formula & symmetry & system & method & remark & result \\
\hline
Hf$_2$CSi & No. 25 & - & DFT-LDA & - & near-Fermi-level density of states (DOS, window half-width ≈ 0.2 eV) 0.399 states/eV per atom; average Fermi velocity 2.816 10⁵ m/s \\
LaZn$_2$ & No. 191 & +0.75% shear strain between [1-100] and [0001] & DFT (r2SCAN) & - & near-Fermi-level density of states (DOS, window half-width ≈ 0.2 eV) 1.002 states/eV per atom; average Fermi velocity 3.310 10⁵ m/s; strain energy E$_s$ 0.029 meV/atom; tangential stress 0.068 GPa \\
Co$_4$HfZrSi$_4$ & No. 65 & at 10 GPa & DFT (PBE) & - & near-Fermi-level density of states (DOS, window half-width ≈ 0.2 eV) 0.484 states/eV per atom \\
TaNbAsP & No. 44 & - & DFT (r2SCAN) & - & near-Fermi-level density of states (DOS, window half-width ≈ 0.2 eV) 0.136 states/eV per atom \\
VSi & No. 38 & -0.5% uniaxial strain along [001] & DFT (r2SCAN) & - & near-Fermi-level density of states (DOS, window half-width ≈ 0.2 eV) 0.507 states/eV per atom; average Fermi velocity 4.688 10⁵ m/s \\
VWC$_2$ & No. 166 & - & vdW-DF-C09 & - & near-Fermi-level density of states (DOS, window half-width ≈ 0.2 eV) 0.515 states/eV per atom; average Fermi velocity 5.738 10⁵ m/s \\
V2O5 & I4/mmm & at 16 GPa & DFT (PBEsol) & - & near-Fermi-level density of states (DOS, window half-width ≈ 0.2 eV) 0.261 states/eV per atom \\
Ba6PtSnO2 & P4/mmm & - & DFT (PBE) & - & near-Fermi-level density of states (DOS, window half-width ≈ 0.2 eV) 0.554 states/eV per atom \\
Hf$_2$CTa & No. 44 & - & DFT (PBEsol) & - & near-Fermi-level density of states (DOS, window half-width ≈ 0.2 eV) 0.738 states/eV per atom; average Fermi velocity 2.925 10⁵ m/s \\
TaHg$_3$ & No. 221 & - & DFT (PBEsol) & doubtful & near-Fermi-level density of states (DOS, window half-width ≈ 0.2 eV) 0.340 states/eV per atom; average Fermi velocity 5.957 10⁵ m/s \\
RuCuAl$_2$ & No. 67 & +3% shear strain between [010] and [001] & DFT (PBE) & - & near-Fermi-level density of states (DOS, window half-width ≈ 0.2 eV) 0.490 states/eV per atom; strain energy E$_s$ 3.031 meV/atom; tangential stress 2.383 GPa \\
MgAu$_2$PbSn$_2$ & No. 160 & - & DFT (PBEsol) & - & near-Fermi-level density of states (DOS, window half-width ≈ 0.2 eV) 0.418 states/eV per atom \\
MnFePd3Co3 & P2/m & - & DFT-LDA & - & near-Fermi-level density of states (DOS, window half-width ≈ 0.2 eV) 1.096 states/eV per atom; spin polarisation near the Fermi level -33.95 %; largest atomic spin magnetic moment 3.147 Bohr magnetons \\
Zr$_3$Ti$_2$N$_5$ & No. 12 & +6.75% shear strain between [001] and [010] & r2SCAN+rVV10 & - & near-Fermi-level density of states (DOS, window half-width ≈ 0.2 eV) 0.384 states/eV per atom \\
PtCuAl$_4$ & No. 123 & at 6 GPa & DFT-LDA & - & near-Fermi-level density of states (DOS, window half-width ≈ 0.2 eV) 0.346 states/eV per atom \\
GeWO$_5$ & No. 38 & - & DFT (PBE) & - & near-Fermi-level density of states (DOS, window half-width ≈ 0.2 eV) 0.121 states/eV per atom \\
Hf2SSe2Te & - & sheet & DFT (PBE) & - & near-Fermi-level density of states (DOS, window half-width ≈ 0.2 eV) 0.194 states/eV per atom \\
AgAl$_3$ & No. 65 & - & DFT (PBE) & - & near-Fermi-level density of states (DOS, window half-width ≈ 0.2 eV) 0.358 states/eV per atom; orientationally averaged unscreened plasma frequency 9.638 eV; orientation-averaged ρλ product 7.056 10⁻¹⁶ Ω m² \\
Hf$_6$CoBi$_2$ & No. 189 & +1.5% biaxial strain in the (0001) plane & DFT (PBE) & - & near-Fermi-level density of states (DOS, window half-width ≈ 0.2 eV) 0.649 states/eV per atom; strain energy E$_s$ 5.951 meV/atom; mean in-plane stress (negative in compression) 3.033 GPa \\
La$_4$Se$_3$S & No. 221 & on the lattice of Lu4Se3S & DFT (PBE) & - & near-Fermi-level density of states (DOS, window half-width ≈ 0.2 eV) 0.444 states/eV per atom; shear modulus (VRH average) 47.31 GPa; modulus of elasticity (Hill average) 131.1 GPa; single-crystal elastic constant C11 482.3 GPa; single-crystal elastic constant C12 45.92 GPa; single-crystal elastic constant C44 3.27 GPa \\
CaZrPt$_2$Pb & No. 65 & at 2 GPa & r2SCAN+rVV10 & doubtful: the k-mesh, or the interpolation on it, may be too coarse & near-Fermi-level density of states (DOS, window half-width ≈ 0.2 eV) 0.464 states/eV per atom \\
Pt$_2$RuNiSi$_4$ & No. 6 & - & DFT (PBE) & doubtful: the cells may be in different spin or electronic states, so their differences needn't come from the stated change & near-Fermi-level density of states (DOS, window half-width ≈ 0.2 eV) 0.343 states/eV per atom \\
SnGe & No. 186 & +2.4% uniaxial strain along [0001] & DFT (PBE) & - & near-Fermi-level density of states (DOS, window half-width ≈ 0.2 eV) 0.050 states/eV per atom \\
S4 V1 W1 & - & freestanding sheet, in-plane ε$_{xx}$ = ε$_{yy}$ = +3% & DFT (r2SCAN) & - & near-Fermi-level density of states (DOS, window half-width ≈ 0.2 eV) 0.422 states/eV per atom \\
Rb$_2$Zn$_3$GeAs$_4$ & No. 21 & -2% biaxial strain in the (001) plane & DFT (PBEsol) & doubtful & near-Fermi-level density of states (DOS, window half-width ≈ 0.2 eV) 0.116 states/eV per atom \\
Hf$_2$W$_3$N$_5$ & No. 139 & - & DFT (PBE) & doubtful & near-Fermi-level density of states (DOS, window half-width ≈ 0.2 eV) 0.406 states/eV per atom \\
Mo$_2$Ti$_3$N$_5$ & No. 71 & - & DFT (PBEsol) & - & near-Fermi-level density of states (DOS, window half-width ≈ 0.2 eV) 0.414 states/eV per atom \\
Zr$_3$TiN$_4$ & No. 166 & -3% biaxial strain in the (0001) plane & DFT-LDA & - & near-Fermi-level density of states (DOS, window half-width ≈ 0.2 eV) 0.320 states/eV per atom \\
V2MnSi & Fm-3m & - & DFT (PBEsol) & - & near-Fermi-level density of states (DOS, window half-width ≈ 0.2 eV) 1.362 states/eV per atom; average Fermi velocity 2.383 10⁵ m/s; largest atomic spin magnetic moment 0.968 Bohr magnetons \\
ZrTi3N4 & Cmmm & -0.8% biaxial strain in the (001) plane & DFT (r2SCAN) & - & near-Fermi-level density of states (DOS, window half-width ≈ 0.2 eV) 0.401 states/eV per atom; strain energy E$_s$ 2.457 meV/atom; mean in-plane stress (negative in compression) -4.718 GPa \\
SrTaNb$_2$O$_6$ & No. 38 & -3% biaxial strain in the (100) plane & DFT (r2SCAN) & - & near-Fermi-level density of states (DOS, window half-width ≈ 0.2 eV) 0.406 states/eV per atom; strain energy E$_s$ 33.41 meV/atom; mean in-plane stress (negative in compression) -12.86 GPa \\
MgZrH$_3$ & No. 63 & - & SCAN & - & near-Fermi-level density of states (DOS, window half-width ≈ 0.2 eV) 0.243 states/eV per atom \\